structurally rearranged, initially clean (001) face of monoclinic HfO₂ that has adsorbed 11.4 HBr molecules per square nanometer, removal of one surface atom as H2O(g), 1.05 nm² cell by HSE06//r2SCAN+rVV10 (remark: not checked against measurements; a rebuilt layer, which a real surface needn't reach; an upper bound) → energy required for removal at the least strongly held site found, any ligands being taken from the surface 1.48 eV
pristine TiN(100), reaction Ru(tmm)(CO)3 → Ru(tmm)(CO)2* + CO* (Ru(tmm)(CO)3 = tricarbonyl(trimethylenemethane)ruthenium) at a full inhibitor layer of CF3COOH (bound by CF3COOH → C2O2F3* + ½ H2; 5.6 per nm²), 1.78 nm² cell by r2SCAN+rVV10 (remark: not checked against measurements; from a constrained structure, not a true saddle) → apparent activation energy relative to the separated reactants 5.38 eV, ΔE‡ shift of the TS level by the inhibitor (inhibited − uninhibited, best site on each) 6.15 eV
β-Si₃N₄(0001) (NH₂: 6.0 nm⁻², NH: 6.0 nm⁻²), band of the Si-N stretch of NH2 bonded to Si (mixed with the motion of the slab's own bonds; 2 modes per cell) at the reacting site before the step N-H* + SiMe3(NMe2) → N-SiMe2(NMe2)* + CH4, 1.5 nm² cell by rev-vdW-DF2 (remark: such values missed their lab check in r2SCAN+rVV10) → ω_harm (intensity-weighted mean) 811 cm-1
the reaction Ru(CH3NC(CH3)NCH2)* → Ru* + CH3NC(CH3)NCH2* on Ru/Si-terminated CsCl-type RuSi(110) by rev-vdW-DF2 (remark: the saddle is mainly another motion than the bond's breaking) → d_TS(Ru-C), breaking bond 3.68 angstrom, modulus of the imaginary harmonic frequency of the transition structure on a rigid slab 235 cm-1, q_Bader(ads) at the TS -0.98 e, zero-point energy correction to the forward activation energy -0.06 eV
reaction Ru(C2H5)(Cp)* → Ru(C2H5)* + (Cp)* on Ru(10-11) by rev-vdW-DF2 (remark: the barrier may be far too high, as the path may not begin at the reactant's lowest pose) → d_TS(Ru-C), breaking bond 2.29 angstrom, modulus of the imaginary harmonic frequency of the transition structure on a rigid slab 12 cm-1, q_Bader(ads) at the TS -0.58 e, zero-point energy correction to the forward activation energy -0.01 eV
methylated amorphous SiO2 (a model of SiOCH), with 2.8 Si-CH3 and 1.4 OH per nm², carrying the product of O-H* + Ru(dmbd)(CO)3 → O-Ru(CO)3(dmbd·H)*, reaction Ru(CO)3(dmbd·H)* + H2 → RuH(CO)3* + dmbd·H2, 1.45 nm² cell, gas at 10 Pa by transition-state theory on ωB97M-V//r2SCAN+rVV10 (remark: not checked against measurements; one patch of a glass that a learned potential made; the slab may have a lower form) → −k_B d ln k_des/d(1/T) of the gaseous product at 250 °C 0.78 eV, log10(k_des/s⁻¹) of the gaseous product at 250 °C 9.7
surface reaction W(CH₃)* + O* ⟶ W(CH₂)* + OH* on the W(110) slab by RPBE//rev-vdW-DF2 (remark: this method puts whole depositions too far uphill) → Δ_rE for separately adsorbed species 1.32 eV
the gas-phase reaction SiHMe3 + HF → SiMe3F + H2 by ωB97M-V//PBE0-D3(BJ) (remark: not checked against measurements; the barrier from the reactants' complex may be much higher) → H_TS − ΣH(separated reactants) at 298 K, one step 112.1 kJ mol⁻¹, one-step Gibbs free energy barrier at 298 K and 1 bar relative to the separated reactants 152 kJ mol⁻¹, one-step Gibbs free energy barrier at 500 K and 1 bar relative to the separated reactants 179 kJ mol⁻¹, one-step Gibbs free energy barrier at 700 K and 1 bar relative to the separated reactants 207 kJ mol⁻¹
Si (space group Fd-3m), decohesion at a (111) layer of interstitial hydrogen atoms, 7.8 H per nm² or 1 per primitive cell of the plane, neutral cell, cut between atomic planes 2.36 Å apart, with H on the relaxed surface after cleaving by r2SCAN → QTAIM atomic charge q(H) -0.63 e, minimum H-Si distance 1.493 angstrom, height of hydrogen relative to the outermost substrate atom 1.49 angstrom, magnetic moment on the H atom 0.00 μ_B
reaction RhO(Cp)* → Rh(Cp)* + O* on Rh(111) by RPBE//rev-vdW-DF2 → transition-state energy relative to the adsorbed reactant 0.10 eV
dissociative electron attachment to gas-phase CH₃Br yielding H⁻ and CH₂Br by B2GP-PLYP-D3(BJ)//ωB97X-D3(BJ) (remark: not checked against measurements) → thermochemical threshold at 0 K 3.68 eV
polar orthorhombic (Pca21) ZrO2 with Fe on 12.5% of the cation sites and compensating vacancies on 3.12% of the O sites, stress-free, one quasi-random Zr28Fe4O62 cell by r2SCAN (remark: the polar phase is strongly distorted) → direction-averaged clamped-strain static permittivity 28.2, ε_aa(0) at fixed strain, a being the long axis 22.0, ε_22(0), electronic plus ionic, at fixed strain 28.8, ε_c at fixed strain (static, polar axis) 33.7
Rh in place of one Co atom 3.8 Å below the Si-terminated CoSi2(111) surface by rev-vdW-DF2 → height of Rh relative to the top atomic plane of the clean surface -3.75 angstrom, displacement Δr of Rh from its nominal lattice site 0.03 angstrom, distance from the rhodium atom to its nearest silicon neighbor 2.42 angstrom, atoms-in-molecules (AIM) charge of rhodium -1.59 e, greatest distance moved by a host atom 0.18 angstrom
reaction Zn(dmap)* → Zn* + dmap* on Ni(111), dmap: 1-dimethylamino-2-propoxide by rev-vdW-DF2 (remark: this method puts whole depositions too far uphill) → Δ_rE for separately adsorbed species -0.08 eV
the gas-phase ion-pair formation e⁻ + SiH2=NH → SiH2N⁺ (rearranged) + H⁻ + e⁻, parent molecule: silanimine by CCSD(T)//ωB97X-D3(BJ) (remark: not checked against measurements) → thermochemical threshold at 0 K 11.01 eV
H diffusion into the Al/Ir-terminated IrAl(110) surface, the most weakly bound atom of an adsorbed layer of 9.8 H atoms/nm² (5 per cell), with the others left on the surface, from its most stable site up to 2.15 Å deep to that 2.15 to 4.3 Å deep, no tunneling by BEEF-vdW + harmonic transition-state theory on rescaled rev-vdW-DF2 geometries and vibrations (remark: not checked against measurements) → log₁₀[k(200 °C)/s⁻¹] 5.4, log₁₀[k(300 °C)/s⁻¹] 6.8, log₁₀[k(400 °C)/s⁻¹] 7.8
zinc-doped ZrO₂, antipolar orthorhombic phase (Pbca), 6.25% of cation sites doped, 3.12% of oxygen sites vacant as compensation, stress-free, one quasi-random Zr30Zn2O62 cell by PBEsol (remark: not checked against measurements) → energy relative to the polar orthorhombic Pca2_1 phase -6.0 meV per formula unit
InGaZnO₄ (amorphous, low density, 4.75 g/cm³), In atom (neighbours O at 2.10, 2.17, 2.19 and 2.20 Å; H at 1.75 Å; nearest metal Ga at 2.95 Å; 1.75 Å from the defect) at interstitial H (charge -1; as H on metal; nearest metals In at 1.7 Å, Ga at 2.8 Å, Ga at 3.5 Å and Zn at 3.7 Å) by r2SCAN (remark: not checked against measurements; a learned potential made the glass; usually not the lowest form at this charge; without the cell's charged background, about 0.2 eV higher per unit of positive charge; with the core hole its sign may differ) → initial-state ΔBE(In 1s) vs. the In mean in the defect-free film -0.53 eV, initial-state In 1s core-level shift (CLS) from the same atom's binding energy in the pristine structure -0.92 eV
HfSb (space group Cmcm), r2SCAN structure, axes a < b < c by r2SCAN+SOC → Fermi velocity averaged over the Fermi surface 2.71 ×10⁵ m/s
rutile-phase TiO₂ containing 2 La in place of Ti and 1 vacant O site per 8 formula units, lowest arrangement found, (001) film at +2% biaxial strain, space group P1 by LDA (remark: not checked against measurements; the rutile cell is partly reconstructed) → deformation energy vs. the unstressed lattice 13.5 meV per formula unit, mean of the two in-plane principal stresses (tension taken as positive) 3.1 GPa
C filling a single Ni vacancy 4.4 Å beneath the δ-Ni₂Si(100) surface with Ni termination, axes b < a < c, C relaxes off the site by rev-vdW-DF2 → height of C relative to the top atomic plane of the clean surface -2.83 angstrom, displacement Δr of C from its nominal lattice site 1.75 angstrom, distance from the carbon atom to its nearest silicon neighbor 1.80 angstrom, distance from the carbon atom to its nearest nickel neighbor 1.84 angstrom, atoms-in-molecules (AIM) charge of carbon -1.25 e, greatest distance moved by a host atom 0.31 angstrom
single Ir atom on free-standing graphene with an O-doped divacancy (4 rim C atoms replaced by O) by RPBE on r2SCAN+rVV10 geometries (remark: the same calculation in r2SCAN+rVV10 missed its lab check; a lower state that displaces an atom of the sheet isn't counted) → binding energy at the most stable site, relative to the free atom (positive = bound) 1.95 eV, energy at the most stable site relative to an adatom on the pristine sheet -1.30 eV
reaction Mo(CH3C(CH2)(CH3)N)((CH3)3CN)(N(CH3)2)2* → Mo((CH3)3CN)(N(CH3)2)2* + CH3C(CH2)(CH3)N* on Mo(111) by optB88-vdW//rev-vdW-DF2 (remark: this method puts whole depositions too far uphill) → Δ_rE for separately adsorbed species -1.58 eV
gas-phase reaction BiH2(OMe) → BiH + MeOH by r2SCAN-D4//PBE0-D3(BJ) (remark: not checked against measurements; the products need a change of spin) → enthalpy of activation, ΔH‡, at T = 298 K for one step 140.6 kJ mol⁻¹
rocksalt (RS) Al₀.₇₅Sc₀.₂₅N supercell with 12.5 substitutional Mg atoms per 100 cation sites and 4.17 compensating vacancies per 100 N sites, stress-free, one quasi-random Al30Sc12Mg6N46 cell by HSE06 on r2SCAN+rVV10 geometries (remark: the same calculation in r2SCAN+rVV10 missed its lab check) → energy relative to the wurtzite phase 58.4 meV per formula unit
the reaction N2H4* + Br* → NH2NH* + HBr* on N-terminated ε-TaN(10-11) by harmonic transition-state theory on RPBE//rev-vdW-DF2 → log10(k_f/s⁻¹) at 200 °C, per site at unit coverages -4.2, log10(k_f/s⁻¹) at 300 °C, per site at unit coverages -1.1, log10(k_f/s⁻¹) at 400 °C, per site at unit coverages 1.1, log₁₀(k_−1/s⁻¹), reverse step, per site with θ = 1 for each reacting adsorbate, T = 300 °C 9.2
CNH₂_ads → CNH_ads + H_ads on aluminum-terminated theta-phase CuAl₂(001) by r2SCAN+rVV10//rev-vdW-DF2 (remark: not checked against measurements) → Δ_rE for separately adsorbed species 0.27 eV
2V_S (adjacent, on opposite sides of the layer) in free-standing monolayer 1T-SnS₂ by rev-vdW-DF2 (remark: such values missed their lab check) → trap level E_t − E_v (2+/+) 0.03 eV, trap depth E_c − E_t (2+/+) 1.46 eV, charge-state transition energy E(+2/+1) on the absolute vacuum scale -6.92 eV, trap level E_t − E_v (+/0) 0.61 eV, trap depth E_c − E_t (+/0) 0.88 eV, charge-state transition energy E(+1/0) on the absolute vacuum scale -6.34 eV
the 180° domain wall on (100) in tetragonal PbTiO3, held at its room-temperature lattice by r2SCAN+rVV10 (remark: not checked against measurements) → calculated bandgap energy (of a single domain, on the supercell's k-mesh) 2.0 eV, calculated bandgap energy (with the walls, on the supercell's k-mesh) 2.1 eV, VBM shift relative to a single domain -0.05 eV, CBM shift with respect to the single domain 0.02 eV
gaseous CoF3, name: cobalt trifluoride by PBE0-D3(BJ)//ωB97X-D3(BJ) (remark: not checked against measurements; a ground state's spin is unsure) → IE_ad 13.04 eV
Ca5Pb3 (space group P63/mcm), r2SCAN structure by r2SCAN + Boltzmann transport with a constant relaxation time (remark: this method missed its lab check on Hall coefficients for a constant mean free path; so anisotropic that a polycrystal's value can lie far from the mean) → ordinary Hall effect (OHE) coefficient in a weak a-axis magnetic field at 295 K (negative for electrons) -5.06 ×10⁻¹⁰ m³/C, R_H (ordinary, B → 0, B ∥ c, T = 295 K, negative if electron-like) -25.2 ×10⁻¹⁰ m³/C, ordinary R_H at 295 K (low-field limit, directional average, negative if electron-like) -11.8 ×10⁻¹⁰ m³/C
interstitial H2O (molecular or as 2 OH) in a-In-Ga-Zn-O with In:Ga:Zn = 2:1:2, at a site beside a void where it rests at charge 0 as two hydroxyls, with O bonded to In at 2.19 Å, Zn at 2.24 Å, In at 2.28 Å, and O bonded to Zn at 2.07 Å, Zn at 2.15 Å, In at 2.23 Å, Fermi level at the conduction band minimum, against water vapour by HISS (remark: a learned potential made the glass; not checked against measurements, and a related check on crystals missed; without dispersion; one site in one model) → defect formation energy, q = 0 -0.59 eV